{"formula": "Ir_4 supported on hydroxylated α-Al2O3 (0001) with 15.3 bridging OH/nm²", "case": "lowest form found, unreacted with the surface", "xc": "GGA-PBEsol", "remark": "the same calculation in r2SCAN+rVV10 missed its lab check", "−E_form per atom of the adsorbed cluster, relative to isolated adatoms (positive = stable) [eV]": 3.00, "E_(N−1) + E1 − EN (adsorbed clusters and isolated adatom) [eV]": 4.67, "energy per atom relative to the bulk metal [eV]": 3.64, "cluster binding energy per atom with respect to atoms in vacuum (> 0 if bound) [eV]": 4.74, "energy required to break up into separate 2- and 2-atom clusters on the surface [eV]": 4.70}
{"formula": "cluster of 5 Cu atoms on TiN(111) where the next N layer is replaced in full by F", "case": "lowest form found, unreacted with the surface", "xc": "GGA-PBEsol", "remark": "the same calculation in r2SCAN+rVV10 missed its lab check; a cluster changed between flat and heaped in this method; an idealized termination; the flat form isn't level", "−E_form per atom of the adsorbed cluster, relative to isolated adatoms (positive = stable) [eV]": 1.94, "E_(N−1) + E1 − EN (adsorbed clusters and isolated adatom) [eV]": 2.52, "energy per atom relative to the bulk metal [eV]": 2.07, "cluster binding energy per atom with respect to atoms in vacuum (> 0 if bound) [eV]": 2.01, "energy required to break up into separate 3- and 2-atom clusters on the surface [eV]": 2.44}